Simulation summary

According to DFT (LDA), ordered In0.75Ga0.25N [No. 8] (remark: doubtful: it includes the strain energy of another functional's geometry) has an E_form of -0.45 eV per atom. According to DFT-r2SCAN, Nb3Te4 [No. 176] has an E_form of -0.56 eV per atom. According to r²SCAN+D3(BJ), ferruccite (NaBF4) [Cmcm] (remark: doubtful: it includes the strain energy of another functional's geometry) has an E_form of -3.17 eV per atom. In the lab, NaBF4 (Cmcm) shows a formation enthalpy of -1844.7 kJ/mol, or -3.1865 eV/atom (298 K). At the PW91 level, LuMo6S8 [R-3] (remark: doubtful: it includes the strain energy of another functional's geometry) shows an E_form of -0.90 eV per atom.